Calculated properties

r2SCAN+rVV10 run on one Mn atom on free-standing monolayer 1H-WSe2 with two neighbouring empty Se columns, where it lands (remark: this method missed its lab check) finished: vertical distance from the sheet midplane = 1.83 Å
r2SCAN+rVV10 run on one W atom on an ideal, vacancy-free hexagonal bilayer SiO2 film (free-standing), at its deepest site (remark: a lower site may be missing) finished: vertical distance from the sheet midplane = 2.54 Å, net Bader charge of W = 1.20 e, Hirshfeld spin moment of W = 1.85 μB, net spin moment = 2 μB, shortest W–O interatomic distance = 1.92 Å, shortest W–Si interatomic distance = 2.49 Å